CoPd$_7$ (I4/mmm); DFT-r2SCAN; theoretical bandgap 0.00 eV